{"compound": "clean β-Ga2O3 (010) surface", "system": "ordered monolayer of the phosphonic acid C18H39O3P (R-PO(OH)2 → RPO3H* + H*, R = octadecyl, H* on a surface anion), 4.37 molecules per square nanometre, with 3 in the computational cell", "method": "r2SCAN+rVV10 on rev-vdW-DF2 geometries", "remark": "this kind of calculation missed its lab check; such changes were mostly too negative; protons moved, so the layer isn't quite the equation's product", "ΔWF upon coating (vacuum-level offset, band bending not included) [eV]": -1.08}
{"compound": "clean β-Mo2N (001) surface", "system": "ordered monolayer of the phosphonic acid C12H27O3P (R-PO(OH)2 → RPO3H* + ½ H2, R = dodecyl), 3.69 molecules per square nanometre, with 2 in the computational cell", "method": "rev-vdW-DF2", "remark": "this kind of calculation missed its lab check; r2SCAN+rVV10's magnetism here may be an artefact; such changes were mostly too negative; protons moved, so the layer isn't quite the equation's product", "work function shift relative to the uncoated surface [eV]": -1.18}
{"compound": "bare Ti(0001)", "system": "ordered monolayer of the carboxylic acid C9H18O2 (R-COOH → RCOO* + ½ H2, R = octyl), 4.49 molecules per nm², 1 per cell", "method": "rev-vdW-DF2", "remark": "this kind of calculation missed its lab check; r2SCAN+rVV10's magnetism here may be an artefact; such changes were mostly too negative; a carboxylate has bent over, and binds through its carbon too; without spin, though the layer may be magnetic", "work function shift relative to the uncoated surface [eV]": -1.45}
{"compound": "bare RuAl(110)", "system": "ordered monolayer of C6H6O (R-OH → RO* + ½ H2, R = phenyl), 3.19 molecules per nm², 2 per cell", "method": "rev-vdW-DF2", "remark": "this kind of calculation missed its lab check; r2SCAN+rVV10's magnetism here may be an artefact; such changes were mostly too negative; a ring has leant over, and binds through its carbons", "work function shift relative to the uncoated surface [eV]": -1.26}
{"compound": "bare CoSi2(111), ending in a Si-Co-Si trilayer", "system": "ordered monolayer of the thiol C18H38S (R-SH → RS* + ½ H2, R = octadecyl), 3.28 molecules per nm², 2 per cell", "method": "rev-vdW-DF2", "remark": "this kind of calculation missed its lab check; such changes were mostly too negative", "work function shift relative to the uncoated surface [eV]": -1.59}
{"compound": "bare Al(111) substrate", "system": "ordered monolayer of the thiol C4H10S (R-SH → RS* + ½ H2, R = butyl), 4.84 molecules per square nanometre, with 1 in the computational cell", "method": "optB88-vdW on rev-vdW-DF2 geometries", "remark": "this kind of calculation missed its lab check; such changes were mostly too negative; noisy by about 0.05 eV; a thicker slab binds a little more weakly", "work function shift relative to the uncoated surface [eV]": -0.91}
{"compound": "bare Re(0001) substrate", "system": "ordered monolayer of the thiol C18H38S (R-SH → RS* + ½ H2, R = octadecyl), 3.81 molecules per square nanometre, with 1 in the computational cell", "method": "optB88-vdW on rev-vdW-DF2 geometries", "remark": "this kind of calculation missed its lab check; such changes were mostly too negative; noisy by about 0.05 eV", "work function shift relative to the uncoated surface [eV]": -1.84}
{"compound": "bare Pt(111) substrate", "system": "ordered monolayer of the phosphonic acid C4H11O3P (R-PO(OH)2 → RPO3H* + ½ H2, R = butyl), 3.75 molecules per square nanometre, with 1 in the computational cell", "method": "r2SCAN+rVV10 on rev-vdW-DF2 geometries", "remark": "this kind of calculation missed its lab check; such changes were mostly too negative", "work function shift relative to the uncoated surface [eV]": -1.76}
{"compound": "dimerized Ge(100)-(2×1) with each dimer atom's dangling bond saturated by one H", "system": "ordered monolayer of the alkene C14H12 (Ge-H* + R-CH=CH2 → Ge-CH2CH2R*, R = biphenyl-4-yl), 3.13 molecules per square nanometre, with 2 in the computational cell", "method": "r2SCAN+rVV10 on rev-vdW-DF2 geometries", "remark": "this kind of calculation missed its lab check; such changes were mostly too negative", "ΔWF upon coating (vacuum-level offset, band bending not included) [eV]": -0.54}
{"compound": "bare Mo(110) substrate", "system": "ordered monolayer of the carboxylic acid C12H22O2 (R-COOH → RCOO* + ½ H2, R = undec-10-enyl), 4.09 molecules per square nanometre, with 2 in the computational cell", "method": "r2SCAN+rVV10 on rev-vdW-DF2 geometries", "remark": "this kind of calculation missed its lab check; such changes were mostly too negative; a carboxylate has bent over, and binds through its carbon too", "work function shift relative to the uncoated surface [eV]": -0.56}
{"compound": "bare TiN(100)", "system": "ordered monolayer of the amine C4H11N (R-NH2 → RNH2*, R = butyl), 3.74 molecules per nm², 1 per cell", "method": "rev-vdW-DF2", "remark": "this kind of calculation missed its lab check; such changes were mostly too negative; its size may be too small, as electrons can leak through the layer", "work function shift relative to the uncoated surface [eV]": -1.53}
{"compound": "bare Ni(111) substrate", "system": "ordered monolayer of the carboxylic acid C11H5F17O2 (R-COOH → RCOO* + ½ H2, R = 1H,1H,2H,2H-perfluorodecyl), 2.4 molecules per square nanometre, with 1 in the computational cell", "method": "r2SCAN+rVV10 on rev-vdW-DF2 geometries", "remark": "this kind of calculation missed its lab check; such changes were mostly too negative", "work function shift relative to the uncoated surface [eV]": 0.41}
{"compound": "bare Rh(111) substrate", "system": "ordered monolayer of the phosphonic acid C6H7O3P (R-PO(OH)2 → RPO3* + H2, R = phenyl), 4.6 molecules per square nanometre, with 2 in the computational cell", "method": "BEEF-vdW on rev-vdW-DF2 geometries", "remark": "this kind of calculation missed its lab check; such changes were mostly too negative", "work function shift relative to the uncoated surface [eV]": -1.10}
{"compound": "4H-SiC(0001), with one OH on each top Si atom", "system": "ordered monolayer of the silanetriol C11H26O3Si (O-H* + R-Si(OH)3 → O-Si(OH)2R* + H2O, R = undecyl), 3.49 molecules per nm², 2 per cell", "method": "BEEF-vdW on rev-vdW-DF2 geometries", "remark": "this kind of calculation missed its lab check; on the hexagonally stacked one of this polytype's two terraces; such changes were mostly too negative; the silanes aren't cross-linked; the uncoated slab has two close forms, which differ in work function", "ΔWF upon coating (vacuum-level offset, band bending not included) [eV]": 0.52}
{"compound": "bare Ir(111) substrate", "system": "ordered monolayer of the phosphonic acid C11H25O4P (R-PO(OH)2 → RPO3H* + ½ H2, R = 11-hydroxyundecyl), 4.49 molecules per square nanometre, with 2 in the computational cell", "method": "rev-vdW-DF2", "remark": "this kind of calculation missed its lab check; such changes were mostly too negative", "work function shift relative to the uncoated surface [eV]": -3.05}
{"compound": "bare Cu(110) substrate", "system": "ordered monolayer of the phosphonic acid C4H11O3P (R-PO(OH)2 → RPO3H* + ½ H2, R = butyl), 4.46 molecules per square nanometre, with 2 in the computational cell", "method": "optB88-vdW on rev-vdW-DF2 geometries", "remark": "this kind of calculation missed its lab check; such changes were mostly too negative; noisy by about 0.05 eV; a thicker slab binds a little more weakly", "work function shift relative to the uncoated surface [eV]": -0.48}
{"compound": "bare W2N(001) crystallizing in the tetragonal β-Mo2N type", "system": "ordered monolayer of the thiol C18H38S (R-SH → RS* + ½ H2, R = octadecyl), 5.46 molecules per square nanometre, with 1 in the computational cell", "method": "optB88-vdW on rev-vdW-DF2 geometries", "remark": "this kind of calculation missed its lab check; such changes were mostly too negative; noisy by about 0.05 eV", "work function shift relative to the uncoated surface [eV]": -0.86}
{"compound": "bare ZrN(100)", "system": "ordered monolayer of the carboxylic acid C5H10O2 (R-COOH → RCOO* + ½ H2, R = butyl), 3.82 molecules per nm², 2 per cell", "method": "optB88-vdW on rev-vdW-DF2 geometries", "remark": "this kind of calculation missed its lab check; such changes were mostly too negative; noisy by about 0.05 eV", "work function shift relative to the uncoated surface [eV]": 0.21}
{"compound": "bare rutile SnO2(110)", "system": "ordered monolayer of the phosphonic acid C12H27O3P (R-PO(OH)2 → RPO3H* + H*, R = dodecyl, H* on a surface anion), 3.11 molecules per nm², 2 per cell", "method": "optB88-vdW on rev-vdW-DF2 geometries", "remark": "this kind of calculation missed its lab check; sensitive to the slab's thickness; such changes were mostly too negative; a proton has passed between the heads, so the equation gives their average form", "ΔWF upon coating (vacuum-level offset, band bending not included) [eV]": -1.34}
{"compound": "bare (10-10)-oriented AlN surface", "system": "ordered monolayer of the thiol C2H6S (R-SH → RS* + H*, R = ethyl, H* on a surface anion), 3.24 molecules per square nanometre, with 1 in the computational cell", "method": "optB88-vdW on rev-vdW-DF2 geometries", "remark": "this kind of calculation missed its lab check; such changes were mostly too negative", "ΔWF upon coating (vacuum-level offset, band bending not included) [eV]": -0.88}
{"compound": "bare Ru(0001)", "system": "ordered monolayer of the phosphonic acid C12H27O3P (R-PO(OH)2 → RPO3H* + ½ H2, R = dodecyl), 3.17 molecules per nm², 1 per cell", "method": "r2SCAN+rVV10 on rev-vdW-DF2 geometries", "remark": "this kind of calculation missed its lab check; such changes were mostly too negative", "work function shift relative to the uncoated surface [eV]": -2.07}
{"compound": "bare θ-TaN(0001), ending in Ta", "system": "ordered monolayer of the phosphonic acid C4H11O3P (R-PO(OH)2 → RPO3H* + ½ H2, R = butyl), 3.36 molecules per nm², 1 per cell", "method": "optB88-vdW on rev-vdW-DF2 geometries", "remark": "this kind of calculation missed its lab check; such changes were mostly too negative; noisy by about 0.05 eV; a packing that reacted further is lower, so the layer may not last", "work function shift relative to the uncoated surface [eV]": -2.93}
{"compound": "bare Ta(110) substrate", "system": "ordered monolayer of the carboxylic acid C3H6O2 (R-COOH → RCOO* + ½ H2, R = ethyl), 3.72 molecules per square nanometre, with 2 in the computational cell", "method": "rev-vdW-DF2", "remark": "this kind of calculation missed its lab check; such changes were mostly too negative; a carboxylate has bent over, and binds through its carbon too", "work function shift relative to the uncoated surface [eV]": -1.37}
{"compound": "bare wurtzite ZnO(10-10)", "system": "ordered monolayer of the carboxylic acid C12H25NO2 (R-COOH → RCOO* + H*, R = 11-aminoundecyl, H* on a surface anion), 4.47 molecules per nm², 3 per cell", "method": "BEEF-vdW on rev-vdW-DF2 geometries", "remark": "this kind of calculation missed its lab check; such changes were mostly too negative", "ΔWF upon coating (vacuum-level offset, band bending not included) [eV]": -0.91}
{"compound": "bare (10-10)-oriented GaN surface", "system": "ordered monolayer of the amine C6H7N (R-NH2 → RNH2*, R = phenyl), 3.04 molecules per square nanometre, with 1 in the computational cell", "method": "r2SCAN+rVV10 on rev-vdW-DF2 geometries", "remark": "this kind of calculation missed its lab check; such changes were mostly too negative; protons moved, so the layer isn't quite the equation's product", "ΔWF upon coating (vacuum-level offset, band bending not included) [eV]": -1.07}
{"compound": "alpha-phase Al2O3 with a clean exposed (1-102) plane", "system": "ordered monolayer of the carboxylic acid C11H5F17O2 (R-COOH → RCOO* + H*, R = 1H,1H,2H,2H-perfluorodecyl, H* on a surface anion), 3.08 molecules per square nanometre, with 3 in the computational cell", "method": "rev-vdW-DF2", "remark": "this kind of calculation missed its lab check; such changes were mostly too negative", "ΔWF upon coating (vacuum-level offset, band bending not included) [eV]": -0.07}
{"compound": "bare Au(111) substrate", "system": "ordered monolayer of the phosphonic acid C12H11O3P (R-PO(OH)2 → RPO3H* + ½ H2, R = biphenyl-4-yl), 4.58 molecules per square nanometre, with 2 in the computational cell", "method": "optB88-vdW on rev-vdW-DF2 geometries", "remark": "this kind of calculation missed its lab check; such changes were mostly too negative; noisy by about 0.05 eV; without the herringbone reconstruction", "work function shift relative to the uncoated surface [eV]": -1.41}
{"compound": "unpassivated (110) face of rutile-structured TiO2", "system": "ordered monolayer of the thiol C10H5F17S (R-SH → RS* + H*, R = 1H,1H,2H,2H-perfluorodecyl, H* on a surface anion), 3.49 molecules per square nanometre, with 2 in the computational cell", "method": "optB88-vdW on rev-vdW-DF2 geometries", "remark": "this kind of calculation missed its lab check; sensitive to the slab's thickness; such changes were mostly too negative; protons moved, so the layer isn't quite the equation's product", "ΔWF upon coating (vacuum-level offset, band bending not included) [eV]": 0.19}
{"compound": "bare RuO2(110)", "system": "ordered monolayer of the amine C6H7N (R-NH2 → RNH2*, R = phenyl), 3.4 molecules per nm², 2 per cell", "method": "BEEF-vdW on rev-vdW-DF2 geometries", "remark": "this kind of calculation missed its lab check; r2SCAN+rVV10's magnetism here may be an artefact; such changes were mostly too negative; without spin, though the layer may be magnetic", "work function shift relative to the uncoated surface [eV]": -1.72}
{"compound": "bare W(110) substrate", "system": "ordered monolayer of the phosphonic acid C7H9O3P (R-PO(OH)2 → RPO3H* + ½ H2, R = benzyl), 4.72 molecules per square nanometre, with 2 in the computational cell", "method": "r2SCAN+rVV10 on rev-vdW-DF2 geometries", "remark": "this kind of calculation missed its lab check; such changes were mostly too negative", "work function shift relative to the uncoated surface [eV]": -2.73}
{"compound": "bare Ag(111) substrate", "system": "ordered monolayer of the carboxylic acid C7H6O2 (R-COOH → RCOO* + ½ H2, R = phenyl), 3.47 molecules per square nanometre, with 1 in the computational cell", "method": "rev-vdW-DF2", "remark": "this kind of calculation missed its lab check; such changes were mostly too negative", "work function shift relative to the uncoated surface [eV]": -0.61}
{"compound": "bare Nb(110) substrate", "system": "ordered monolayer of the phosphonic acid C4H11O3P (R-PO(OH)2 → RPO3H* + ½ H2, R = butyl), 5.21 molecules per square nanometre, with 2 in the computational cell", "method": "rev-vdW-DF2", "remark": "this kind of calculation missed its lab check; such changes were mostly too negative", "work function shift relative to the uncoated surface [eV]": -2.53}